Calculated properties

With r²SCAN, we obtain for rhombohedral Zr2Nb2C3As (R-3m, #166) a bulk modulus of 226 GPa.

Calculations on tetragonal Mn2Al (I4/mmm, #139) with r²SCAN yield a bulk modulus of 87 GPa.